GaAlAsSb in P3m1, +2% biaxial strain in the (0001) plane by DFT-LDA → εzz (z normal to the (0001) plane) -0.840 %
rhombohedral CuNbO3 in R-3c, under biaxial strain of +2% in the (0001) plane by DFT (PBE) (remark: doubtful) → εzz (z normal to the (0001) plane) -2.305 %
trigonal GeC5 in P3m1, under biaxial strain of +1.2% in the (0001) plane by DFT (PBEsol) → εzz (z normal to the (0001) plane) -0.258 %
trigonal Ga2NP in P3m1, under biaxial strain of -1.2% in the (0001) plane by DFT (PBEsol) → εzz (z normal to the (0001) plane) 0.565 %
hexagonal MoReS3Se in P-6m2, under biaxial strain of +3% in the (0001) plane by PBE+D3(BJ) → εzz (z normal to the (0001) plane) -2.454 %
rhombohedral Pb2Cd2SnTe5 in R3m, under biaxial strain of -0.75% in the (0001) plane by r2SCAN meta-GGA → εzz (z normal to the (0001) plane) 0.731 %
trigonal In3GaTe2Se2 in P3m1, under biaxial strain of +1% in the (0001) plane by PBE+D3(BJ) → εzz (z normal to the (0001) plane) -0.798 %
rhombohedral CsNaCl2 in R-3m, under biaxial strain of -1.5% in the (0001) plane by DFT (PBE) → εzz (z normal to the (0001) plane) 1.157 %